Calculated properties

Within HSEsol, trigonal Pb2GeSe3 (space group P-3m1, no. 164) (ordered P-3m1 structure with 17% unlike-atom pairs) (remark: doubtful: it includes the strain energy of another functional's geometry) is found to have an E_rel (reference: P-3m1 ordering, 33% unlike pairs) of 2.805 meV per atom.
Within r2SCAN, trigonal Au2In6Sn (space group P-3m1, no. 164) (ordered P3m1 structure with 17% unlike-atom pairs) is found to have an E_rel (reference: P-3m1 ordering, 33% unlike pairs) of -4.202 meV per atom.
K2NaCl3 (space group P-3m1) (P3m1 order with 17% unlike pairs) was studied in WC (remark: doubtful: it includes the strain energy of another functional's geometry), where its E_rel (reference: P-3m1 ordering, 33% unlike pairs) equals -0.156 meV per atom.
trigonal VHfTaC3 (space group P-3m1, no. 164) (ordered P-3m1 structure with 0% unlike-atom pairs) was studied in PET-OMAD-S (machine-learned potential), where its E_rel (reference: P-3m1 ordering, 33% unlike pairs) equals 17.35 meV per atom.